1. W2NbGe2Si4 (C2/m): DFT (LDA) near-Fermi-level density of states (DOS, window half-width ≈ 0.2 eV) 0.289 states/eV per atom
2. HfZr3C2N2 (Cm): WC near-Fermi-level density of states (DOS, window half-width ≈ 0.2 eV) 0.248 states/eV per atom
3. HfMoCSi (R3m): DFT (PBEsol) near-Fermi-level density of states (DOS, window half-width ≈ 0.2 eV) 0.415 states/eV per atom, Fermi-surface average of vF 3.676 10⁵ m/s
4. NbNi2In (P4/mmm): rSCAN near-Fermi-level density of states (DOS, window half-width ≈ 0.2 eV) 0.635 states/eV per atom, Fermi-surface average of vF 3.496 10⁵ m/s
5. InBP2 (P-4m2), +4.5% biaxial strain in the (001) plane: DFT (PBEsol) near-Fermi-level density of states (DOS, window half-width ≈ 0.2 eV) 0.104 states/eV per atom, ΔE vs. the undeformed cell 33.49 meV atom⁻¹, ⟨σ∥⟩ (tension positive) 6.528 GPa
6. 4H-Cu (P63/mmc): DFT (r2SCAN) near-Fermi-level density of states (DOS, window half-width ≈ 0.2 eV) 0.284 states/eV per atom, Fermi-surface average of vF 10.57 10⁵ m/s
7. AlB3N3As (P3m1), at 2 GPa: PBE+D3(BJ) near-Fermi-level density of states (DOS, window half-width ≈ 0.2 eV) 0.193 states/eV per atom
8. Fe2SbTe (P-6m2): DFT (r2SCAN) near-Fermi-level density of states (DOS, window half-width ≈ 0.2 eV) 0.889 states/eV per atom, Fermi-surface average of vF 2.772 10⁵ m/s, degree of spin polarisation around EF -36.12 %, largest local magnetic moment (spin contribution) 1.928 μ_B
9. LaNiAl2 (Cmmm), +1.5% biaxial strain in the (001) plane: DFT (PBEsol) near-Fermi-level density of states (DOS, window half-width ≈ 0.2 eV) 0.815 states/eV per atom, ΔE vs. the undeformed cell 4.752 meV atom⁻¹, ⟨σ∥⟩ (tension positive) 2.299 GPa
10. Ge2Ga2Te5 (P-3m1): DFT (LDA) near-Fermi-level density of states (DOS, window half-width ≈ 0.2 eV) 0.396 states/eV per atom, C11 67.87 GPa, C12 49.67 GPa, C13 31.89 GPa, C33 46.68 GPa, C44 4.37 GPa
11. MoPF (P-6m2): rVV10 near-Fermi-level density of states (DOS, window half-width ≈ 0.2 eV) 0.799 states/eV per atom, degree of spin polarisation around EF 37.65 %, largest local magnetic moment (spin contribution) 0.471 μ_B
12. Cu6GaSn (Pmm2), +1.6% biaxial strain in the (001) plane: WC (remark: doubtful: the k-mesh, or the interpolation on it, may be too coarse) near-Fermi-level density of states (DOS, window half-width ≈ 0.2 eV) 0.300 states/eV per atom